BEEF-vdW gives a (001)-oriented CrB$_4$ surface (Pnnm) (5.7 Å thick film) (remark: doubtful: it includes the strain energy of another functional's geometry) a surface energy σ of 3.31 J/m2.
optPBE-vdW gives AuCu2In (I-4m2) a D(E) averaged from about 0.4 eV below to about 0.4 eV above E$_F$ of 0.288 states/eV per atom.
r2SCAN meta-GGA predicts that I substituting for Br in Ag3Br2Cl2 (P-1) (1 in 10) has a D(E) averaged from about 0.4 eV below to about 0.4 eV above E$_F$ of 0.407 states/eV per atom.
HSEsol gives a (010)-oriented Hf$_5$TaC$_6$ surface (C2/m) (9.7 Å thick film) (remark: doubtful) a D(E) averaged from about 0.2 eV below to about 0.2 eV above E$_F$ of 0.217 states/eV per atom.
DFT-LDA gives a 2D sheet of Mo$_3$S$_2$Se$_4$ a calculated largest eigenvalue gap in the neighborhood of the Fermi level of 1.630 eV and a calculated occupied-unoccupied gap of 1.630 eV.
N12 gives a Ni dopant on an Ag site (5-fold site) in Sr$_2$PdAg$_3$Sb$_4$ (P$\bar{4}$m2) (16.7% Ni doping) a D(E) averaged from about 0.4 eV below to about 0.4 eV above E$_F$ of 0.383 states/eV per atom.
HSE06 hybrid DFT predicts that a Cd dopant on an In site in BaAuZnIn (R3m) (1/8 substitution) has an energy of substitution of 0.15 eV.
GGA-PBEsol predicts that a (100)-oriented slab of V$_2$MoAu (film thickness ~9 Å, plane indexed on the ordered lattice, Pt replacing the outermost Au atoms) has a calculated band gap E$_g$ of 0.00 eV.